Computed values

(101) face of α-cristobalite (SiO$_2$) bearing 4.9 single silanols (≡Si–OH) per square nanometre, reaction O-SiH(NMe2)2* + NH2 → O-Si(NMe2)2* + NH3 (hydrogen abstraction by a radical; following O-H* + SiH(NMe2)3 → O-SiH(NMe2)2* + HNMe2; the grafted Si is bonded to one O of the surface), A$_{cell}$ = 1.63 nm² by r2SCAN+rVV10 (remark: not checked against measurements; no other adsorption site was searched) => reactant adsorption energy (negative if bound) -0.35 eV
SiO2 on Si0.75Ge0.25(110) strained to Si, Ge atom (bonded to 3 Si at 2.38 to 2.39 Å and 1 Ge at 2.44 Å; 6.8 Å into the Si0.75Ge0.25 from the interface) in a stack by r2SCAN ΔSCF on HSE06 geometries (remark: atoms' shifts narrowly missed their lab check; one small model of the interface) => Ge 2p BE shift (reference: mean peak position inside the Si$_{0.75}$Ge$_{0.25}$) 0.03 eV
clean (0001) surface of ruthenium, reaction RuO4 → RuO4* (between the inhibitors) at a full inhibitor layer of CF3COOH (bound by CF3COOH → C2O2F3* + ½ H2; 6.3 per nm²), in-plane cell area 1.57 nm² by optB88-vdW//r2SCAN+rVV10 (remark: not checked against measurements; the inhibitors move aside, over an unknown barrier; the top may be a constrained point on the way into the layer) => transition-state level, with the zero of energy at the separated reactants 2.67 eV, energy barrier with respect to the adsorbed state 2.99 eV
InGaZnO4 in P2/m, Al on Ga's site next to a vacancy of O, with its cations ordered, on the O site with 2 Ga + 2 Zn neighbours at a mean 1.99 Å, net spin 1 μB at charge +1 and 0 μB at charge 0, in a metastable form at charge +1 by HSE06 (remark: one charge is never the lowest (negative U); the pair isn't bound at some charges; such values missed their lab check) => emission FWHM at 0 K for hole capture in charge state 0 0.46 eV
ruthenium dioxide in P4$_2$/mnm, hydrogen diffusing interstitially, H at the maximum of the energy profile for [001] diffusion, neighboring 2 O by r²SCAN (remark: run without spin, though r2SCAN would give the crystal moments; rough, from a coarse k-mesh) => relaxation volume 3.0 Å³
Si(001) surface with a 2×1 surface unit cell and Cl termination, reaction C (second layer) + Si (top layer) → C (top layer) + Si (second layer) (direct exchange between the top two layers; the two bonded atoms swap places directly, with no adatom or vacancy to help), in-plane supercell area 2.36 nm² by r2SCAN+rVV10 => ZPE correction to the barrier -0.03 eV, zero-point vibrational contribution to the energy of reaction 0.00 eV
amorphous indium-zinc oxide (5:1 In:Zn), In atom (bonded to 4 O; 3.46 Å from the defect) at an O vacancy (charge 0; the missing O was bonded to 4 In; nearest metals In at 2.0 Å, In at 2.1 Å, In at 2.3 Å, In at 2.4 Å and In at 3.5 Å) by HSE06 on r2SCAN geometries (remark: such values missed their lab check, which had only other elements; a learned potential made the glass; it may ionize in a larger cell) => indium-115 quadrupolar coupling C_Q 311 MHz
gas-phase dissociative electron attachment e⁻ + C5Me5H → C9H13⁻ (SMILES CC1=C(C)C(C)=C(C)[CH]1) + CH3, parent molecule: pentamethylcyclopentadiene by ωB97M-V//ωB97X-D3(BJ) (remark: not checked against measurements) => 0 K thermochemical threshold energy 1.58 eV
reaction Ta(CH3NCH2)(N(CH3)2)* → Ta(N(CH3)2)* + CH3NCH2* on N-terminated ε-TaN(10-11) by r2SCAN+rVV10//rev-vdW-DF2 (remark: this method puts whole depositions too far uphill) => ΔE of reaction with adsorbates at infinite separation -0.09 eV
COH adsorbed on Si-terminated TiSi$_2$(111) (Strukturbericht C54) by rev-vdW-DF2 => Bader net charge Q$_{ads}$ -1.65 e, work function shift on adsorption at 1 adsorbate per 1.36 nm² 0.06 eV, highest harmonic wavenumber of the adsorbate 3453 cm⁻¹
amorphous HfO$_2$ surface bearing 6.7 OH groups per nm², bis(ethylcyclopentadienyl)ruthenium adsorbed on a full inhibitor layer of (dimethylamino)trimethylsilane (bound by SiMe3(NMe2) + H* → SiC3H9* + C2H7N; 2.5 per nm²), less one molecule per cell,, in-plane cell area 1.19 nm² by optB88-vdW//r2SCAN+rVV10 (remark: not checked against measurements; one patch of a glass that a learned potential made) => adsorption energy for molecular (undissociated) adsorption, negative if favorable -1.31 eV
SiBr$_2$Cl(a) → SiBr$_2$(a) + Cl(a) on the Si-terminated (110) face of Mo$_3$Si by optB88-vdW//rev-vdW-DF2 (remark: the same calculation in rev-vdW-DF2 missed its lab check) => activation energy from the adsorbed reactant 0.42 eV
gold in Fm$\bar{3}$m, Ti_Au at the ISF on the (111) plane by RPBE on r2SCAN geometries (remark: not checked against measurements) => E$_{seg}$ at the site nearest the fault plane, negative for binding 0.069 eV, minimum segregation energy among sites near the fault, negative if attractive 0.009 eV
cadmium sulfide in P6$_3$mc, (11$\bar{2}$0) prismatic stacking fault, fault vector 1/2[1$\bar{1}$01] by r²SCAN => expansion normal to the fault plane 0.301 Å
(001)-oriented polar orthorhombic HfO$_2$ (space group Pca2_1) between short-circuited oxygen-terminated RuO$_2$(100) electrodes, 8 cation planes thick, rutile RuO2 strained to fit the film, abrupt single-domain model, polarization counted from cubic fluorite by TASK on r2SCAN+rVV10 geometries (remark: the same calculation in r2SCAN+rVV10 missed its lab check; an electrode reconstructed; sensitive to spin; includes any change in the interface's bonding) => Φ$_n$(P away from electrode) − Φ$_n$(P toward electrode) 1.87 eV
reaction Al(Me-amd)(CH3)2* → Al(Me-amd)(CH3)* + CH3* on Al-terminated θ-CuAl2(001), Me-amd: N,N'-dimethylacetamidinate by r2SCAN+rVV10//rev-vdW-DF2 (remark: this method puts whole depositions too far uphill) => ΔE of reaction with adsorbates at infinite separation 0.08 eV
cubic boron arsenide in F$\bar{4}$3m, vacant boron site, total magnetic moment 2 μB for q = -1 and 1 μB for q = -2 by HSE06 (remark: the spin is unsure; such values missed their lab check) => luminescence band width at 0 K for capture of an electron by the defect with charge -1 0.09 eV
amorphous gallium-zinc oxide (1:1 Ga:Zn), O atom (bonded to 3 Ga; 3.51 Å from the defect) at interstitial H (charge -1; as a hydroxyl; nearest metals Ga at 2.4 Å, Zn at 2.4 Å, Ga at 2.7 Å, Ga at 2.8 Å and Ga at 2.8 Å) by LAK on r2SCAN geometries (remark: such values missed their lab check; a learned potential made the glass; metals trap two of the electrons, and in HSE06 such forms are almost never as stable as charge +1; includes a lasting rearrangement of the glass) => nuclear quadrupole coupling constant C_Q of ¹⁷O 5.80 MHz
titanium diboride in P6/mmm, interstitial oxygen, P_O$_2$ = 1 bar, solid solution only, compounds not considered by RPBE on rescaled r2SCAN geometries (remark: not checked against measurements) => base-10 logarithm of the solid solubility of oxygen at 100 °C in atoms per matrix atom -43.3, base-10 logarithm of the solid solubility of oxygen at 400 °C in atoms per matrix atom -26.3, base-10 logarithm of the solid solubility of oxygen at 800 °C in atoms per matrix atom -18.3
clean (110) surface of molybdenum, reaction MoCp2H2 → MoH(C5H5)2* + H* (MoCp2H2 = bis(cyclopentadienyl)dihydridomolybdenum) at a full inhibitor layer of acetic acid (bound by AcOH → C2H3O* + O* + ½ H2; 3.9 per nm²), less one molecule per cell,, 1.54 nm² surface unit cell, gas-phase pressure of 10 Pa by transition-state theory on r2SCAN+rVV10 (remark: not checked against measurements; a higher saddle may lie on the way; an unconfirmed saddle; the inhibitors move aside, over an unknown barrier; with estimated vibrations) => Arrhenius activation energy of the surface reaction starting from the adsorbed state at 250 °C 0.69 eV, log10 of the frequency factor for reaction of the adsorbed molecule in s⁻¹ at 250 °C 13.1, log10 of the first-order rate constant for reaction of the adsorbed species, in s⁻¹, at 250 °C 6.5, log k$_b$ (base 10, backward reaction, s⁻¹) at 250 °C 6.6, log10 of the reaction probability per surface collision at 250 °C 0.0
amorphous TiO$_2$ surface bearing 4.1 OH groups per nm², tetrakis(dimethylamido)hafnium adsorbed on a full inhibitor layer of acetic acid (bound by AcOH + OH* → C2H3O2* + H2O; 4.1 per nm²), 1.46 nm² surface unit cell, gas-phase pressure of 10 Pa by transition-state theory on optB88-vdW//r2SCAN+rVV10 (remark: not checked against measurements; one patch of a glass that a learned potential made; with estimated vibrations) => base-10 logarithm of the equilibrium fractional coverage of the intact adsorbate at 250 °C, without reactions -7.2
diamond cubic silicon in Fd$\bar{3}$m, boron at a substitutional site paired with interstitial iron, charge +1, spin 2, about Cs symmetry, nucleus: Si with 1 B at 2.14 Å, 3 Si at 2.37 to 2.45 Å and 1 Fe at 2.64 Å, 2.64 Å from the atom with the most spin by PBEsol on HSE06 geometries => local spin population from Voronoi analysis 0.026 electrons
two-atom system of uncharged Ar and Cu in free space, lowest-energy state found, with respect to the isolated atoms by scalar-relativistic PBE0 (remark: not checked against measurements) => interaction potential at an internuclear distance of 1.1 Å 45.33 eV, interaction potential at an internuclear distance of 1.2 Å 29.37 eV, interaction potential at an internuclear distance of 1.3 Å 18.86 eV, interaction potential at an internuclear distance of 1.4 Å 12.02 eV, interaction potential at an internuclear distance of 1.5 Å 7.627 eV, interaction potential at an internuclear distance of 1.6 Å 4.845 eV
α-AlF3(01-12) with one added AlF3 unit, ligand transfer F* + BCl3 → Cl* + BFCl2, which hands Cl to the added Al atom (originally bonded to 5 F), 1.92 nm² cell by r2SCAN+rVV10 (remark: not checked against measurements) => adsorption energy before reaction (negative if bound) -1.06 eV, net reaction energy including product desorption, relative to the separated reactants -0.29 eV, energy of the adsorbed products relative to the separated reactants, before desorption -0.73 eV, product desorption energy 0.44 eV
CH$_3$CH(CH$_3$)C(CH$_3$)CH$_3$(a) → CH$_3$C(CH$_3$)C(CH$_3$)CH$_3$(a) + H(a) on the Al-terminated (100) face of RuAl by rev-vdW-DF2 => breaking C-H bond distance at the TS 1.87 Å, ν‡ (magnitude of the imaginary frequency, fixed slab) 378 cm⁻¹, net atomic Bader charges summed over the adsorbate in the transition state -0.90 e, zero-point energy correction to the forward activation energy -0.13 eV
a shorted capacitor of wurtzite Al0.75Y0.25N (0001) between Cu(111) electrodes, 8 cation planes thick, ordered alloy with zigzag chains of the rarer cation, fcc Cu strained to fit the film, abrupt single-domain model by r2SCAN+rVV10 (remark: not checked against measurements) => minimum in-plane principal strain applied to the electrode to match the film (positive for tension) -3.6 %, highest eigenvalue of the in-plane strain tensor of the electrode matched to the film (tension positive) 0.2 %
gas-phase dissociative ionization e⁻ + Mo(NtBu)2(OH) → Mo(NtBu)(OH)⁺ + NtBu + 2 e⁻ by PBE0-D3(BJ)//ωB97X-D3(BJ) (remark: not checked against measurements) => 0 K thermochemical threshold energy 11.28 eV
monoclinic zirconia in P2$_1$/c, nitrogen replacing oxygen paired with nitrogen replacing oxygen, charge +3, at a 3-fold site of O, C1 symmetry, local vibrational mode: the only one, mainly a stretch of N-N by HSE06 at r2SCAN's lattice (remark: its lab check passed, but had no case like this) => ω$_{harm}$ 1995 cm⁻¹
nickel monoaluminide in Pm$\bar{3}$m, defect pair formed by two off-centre C-on-Ni substitutionals, CsCl type structure, 108-site supercell, 3.43 Å apart, on lattice sites 2.86 Å apart, sharing no host neighbours, each C beside 1 Ni and 4 Al by PBEsol on rescaled r2SCAN geometries (remark: not checked against measurements; the lone C has another site of nearly the same energy; may include binding to the vacancy beside C) => binding energy of the complex (positive if association is favoured) 0.365 eV
gas-phase dissociation CuCl(NCMe) → CuCl + MeCN, NCMe: acetonitrile by PBE0-D3(BJ)//ωB97X-D3(BJ) (remark: not checked against measurements) => bond dissociation energy at 0 K 1.81 eV
CuO(Me-amd) adsorbed on Cu(111), Me-amd: N,N'-dimethylacetamidinate by rev-vdW-DF2 => shortest bond from adsorbate Cu to surface Cu 2.44 Å, shortest N-Cu distance (adsorbate N, surface Cu) 2.02 Å, shortest O-Cu distance (adsorbate O, surface Cu) 1.99 Å, longest C-N bond length in the adsorbate 1.46 Å, length of the C–C bond in the adsorbed state 1.51 Å, internal Cu-N bond length of the adsorbate 1.85 Å
XeF2 adsorbed on β-Si3N4(0001) with 6.0 OH and 6.0 NH per nm², coverage 0.67 per nm², reacted: split into Xe (unbound), F (on Si) and F (unbound), 2 Xe-F bonds opened by rev-vdW-DF2//r2SCAN+rVV10 (remark: not checked against measurements; the surface is metastable, as it has a lower form; other products may be lower) => reactive adsorption energy from the gas (negative if exothermic) -1.53 eV